Simulation summary

yttrium gold sulfide (YAuS2) in R-3m, rhombohedral was studied in r2SCAN+rVV10, where its electrons per atom (filled shells, Y 4d) equals 1.7, its electrons per atom (filled shells, Au 5d) equals 9.6, its band centre from the valence band top (filled shells, Au 5d) equals -2.47 eV, its electrons per atom (filled shells, S 3p) equals 4.8 and its band centre from the valence band top (filled shells, S 3p) equals -2.62 eV.
Ba4Hg3In intermetallic in I4/mmm, tetragonal was studied in r²SCAN, where its electrons per atom (filled shells, Ba 5p) equals 6.0, its band centre from the Fermi level (filled shells, Ba 5p) equals -14.25 eV, its electrons per atom (filled shells, Hg 5d) equals 10, its band centre from the Fermi level (filled shells, Hg 5d) equals -7.48 eV, its electrons per atom (filled shells, In 5s) equals 1.7 and its band centre from the Fermi level (filled shells, In 5s) equals -4.92 eV.
Li4CdGe2S7 in Cc, monoclinic was studied in r²SCAN, where its electrons per atom (filled shells, Cd 4d) equals 10, its band centre from the valence band top (filled shells, Cd 4d) equals -7.30 eV, its electrons per atom (filled shells, Ge 4s) equals 1.2, its band centre from the valence band top (filled shells, Ge 4s) equals -9.52 eV, its electrons per atom (filled shells, Ge 4p) equals 2.2 and its electrons per atom (filled shells, S 3p) equals 4.9.
Within r²SCAN, beta-UO2(SO4) is found to have an electrons per atom (filled shells, O 2p) of 4.6 and a band centre from the valence band top (filled shells, O 2p) of -2.67 eV.